Computed values

| crystal | symmetry | case | theory | remark | result | experiment |
|---|---|---|---|---|---|---|
| MgMn2SnO6 | R3 | H substituting for O (site 1 of 2), 1 in 24 | r²SCAN+rVV10 | - | M_tot per cell 33 μB; maximum local spin moment 4.241 μB | - |
| Ge5Si | R32 | Sn incorporated on the Si sublattice (Sn(Si)), 1 in 8 | HSE06 hybrid DFT | - | calculated widest DOS gap near the Fermi level EF 0.570 eV; calculated energy of the lowest unoccupied state relative to the highest occupied state 0.570 eV | - |
| FeSn2 | I4/mcm | - | mBEEF | not the ground state | DOS within ~0.4 eV of EF 0.538 states/eV per atom; spin polarisation near the Fermi level -20.17 %; maximum local spin moment 2.420 μB | ordered moment = 1.6 μB (tetragonal, for Fe, neutron diffraction) |
| ordered Hf0.5Ti0.5Ge2 | Amm2 | (010) face, 7.4 Å film | vdW-DF2 | - | vacuum work function 4.78 eV | - |
| GeTe3Ti | R-3 | 2D sheet, 1 layer | DFT-LDA | - | calculated band gap 0.00 eV | - |
| Al3CuNi2Y3 | P-62m | (10-10) face, 6.0 Å film | r2SCAN meta-GGA | - | calculated band gap 0.00 eV | - |
| Ag3Co4Ir | P3m1 | (11-20) face, 4.0 Å film | HSE06 hybrid DFT | - | DOS within ~0.2 eV of EF 0.232 states/eV per atom; maximum local spin moment 2.262 μB | - |
| As2Sc3Te | P6_3/mmc | neutral As vacancy (V(As)), 48-atom cell | r2SCAN meta-GGA | - | mean outward relaxation of the nearest neighbours around the defect 0.037 Å; maximum change in position of a host atom 0.067 Å | - |
| Ni5CuAu3 | Imm2 | - | DFT (PBEsol) | - | DOS within ~0.4 eV of EF 1.448 states/eV per atom; spin polarisation near the Fermi level -39.96 %; maximum local spin moment 0.406 μB; mixing energy relative to Ni5Cu4 and Ni5Au4 in the I4/mmm structure 4.687 meV atom⁻¹ | - |
| CrN2Nb2Ru | P4mm | - | WC | - | DOS within ~0.2 eV of EF 0.762 states/eV per atom | - |
| CuNb5 | P4/mmm | - | HSE06 hybrid DFT | - | calculated band gap 0.00 eV | - |
| PbS2Sn | R-3m | Al incorporated on the Sn sublattice (Al(Sn)), 1 in 7 | optB88-vdW | - | substitution energy E_sub -0.42 eV | - |
| Ti2S3Se | Pm | - | DFT-LDA | - | DOS within ~0.4 eV of EF 0.295 states/eV per atom | - |
| Ti3CuZn2 | P4/mmm | (110) surface, 7.8 Å film | N12 | doubtful: it includes the strain energy of another functional's geometry | E_surf 1.90 J m⁻² | - |
| Pt8V | I4/mmm | (110) face, 17.6 Å film | r²SCAN+D3(BJ)-ATM+SOC | - | vacuum work function 5.43 eV | - |
| ordered Ba0.5Sr0.5Zn | P4/mmm | neutral Ba vacancy (V(Ba)), 32-atom cell | DFT (PBEsol) | - | DOS within ~0.4 eV of EF 0.795 states/eV per atom | - |
| Cu2Se3Si | Imm2 | As incorporated on the Se sublattice (As(Se)) (next to 3 Cu and 1 Si), 1 in 15 | r2SCAN meta-GGA | - | lattice parameter a 3.847 Å; b-axis lattice constant 11.57 Å; cell parameter along the c axis 5.574 Å; ⟨dNN⟩ (dopant site, 4-fold coordination) 2.306 Å; volume change per atom -0.132 % | - |
| AuNi6Zn5 | P2/m | (001) face, 6.2 Å film | vdW-DF-cx | - | DOS within ~0.2 eV of EF 0.815 states/eV per atom | - |
| CMo2Si2Sr | P4/mmm | neutral H interstitial (H(i)), 24-atom cell, from the pure elements | r²SCAN+rVV10 | - | formation enthalpy 0.28 eV | - |
| CoIrY2Zn | Imm2 | - | PBEsol+DMFT | - | largest long-lived d-shell local moment in the paramagnetic state 0.234 μB; largest instantaneous d-shell magnetic moment 1.439 μB; QP mass enhancement 1.221 | - |
| CoGeNb | Pnma | (001) face, 10.6 Å film | DFT (PBEsol) | - | E_surf 3.02 J m⁻² | - |
| ordered Mg0.25Cd0.25Zn0.5O | I-4 | N incorporated on the O sublattice (N(O)), 1 in 16 | r2SCAN meta-GGA | - | lattice parameter a 4.690 Å; cell parameter along the c axis 9.338 Å; ⟨dNN⟩ (dopant site, 4-fold coordination) 2.050 Å; volume change per atom 0.374 % | - |
| Mo3Ta | Fm-3m | (110) face, 8.9 Å film | DFT (PBEsol) | - | E_surf 3.10 J m⁻² | - |
| HfPd2PtTe8 | P3m1 | neutral Te vacancy (V(Te)) (site 1 of 8), 36-atom cell, from the pure elements | r2SCAN meta-GGA | - | formation enthalpy 0.99 eV | - |